DFT results

Crystal & Symmetry & Functional & E$_{form}$ [eV/atom] \\
\hline
GaAl5As4Sb2 & P2 & PBEsol & -0.30 \\